Compound & Symmetry & Theory & Result \\
\hline
MnNbS₄ & C2/m & r2SCAN+rVV10 & shear modulus 25.0 GPa; Young's modulus 61.3 GPa; Poisson ratio 0.22; density 3.94 g/cm³; hydrostatic bulk modulus 32.6 GPa; universal anisotropy index 2.5 \\
MoPd₂Si₃ & Pmc2₁ & r2SCAN & volume 14.6 Å³ per atom \\
C₁₆H₁₂N₂O₈Zn & Fdd2 & r2SCAN+rVV10 & quadrupole coupling size (Zn) 4.68 MHz; highest NQR line (Zn) 1.38 MHz \\
Hf₃Se₄ & P6₃/m & r2SCAN & permittivity at 633 nm (ε1) 0.46; permittivity at 633 nm (ε2) 5.7 \\
ordered W₀.₇₅Mo₀.₂₅ & Cmcm & r2SCAN & volume 15.8 Å³ per atom \\
Rb₂BiF₆ & P2₁/c & r2SCAN shifted to the HSE06 gap & refractive index at 589 nm (at 21° from a) 1.53; refractive index at 589 nm (along b) 1.54; refractive index at 589 nm (at 49° from c) 1.54 \\
TiVGeC & P6₃mc & r2SCAN & quadrupole coupling size (V) 0.376 MHz; highest NQR line (V) 0.081 MHz; field gradient Vzz (Ge) -19.7 ×10²¹ V/m²; field gradient's asymmetry (Ge) 0.00; quadrupole coupling size (Ge) 93.1 MHz; highest NQR line (Ge) 15.5 MHz \\
MnCo2Pt8 & C2/m & r2SCAN & field gradient Vzz (Mn) 0.90 ×10²¹ V/m²; field gradient's asymmetry (Mn) 0.67; quadrupole coupling size (Mn) 7.14 MHz; highest NQR line (Mn) 1.99 MHz; field gradient Vzz (Co) -3.91 ×10²¹ V/m²; field gradient's asymmetry (Co) 0.44 \\
MgCr₂O(PO₄)₂ & Pnma & r2SCAN+U & energy above hull 40 meV/atom; density 3.60 g/cm³ \\
Pd₅In₂Ga & Pbam & r2SCAN & absorption of a small sphere in water (400 to 700 nm) 23 μm²/μm³; absorption of a small sphere in water (700 to 1350 nm) 4.4 μm²/μm³ \\
La₂AuN & Cmcm & r2SCAN & elastic constant (C44) 28.2 GPa; elastic constant (C55) 38.5 GPa; elastic constant (C66) 19.4 GPa \\
V₅Cr₄ & I4/mmm & r2SCAN+SOC & magnetic anisotropy constant 0.15 MJ/m³; magnetic anisotropy energy 0.012 meV per magnetic atom \\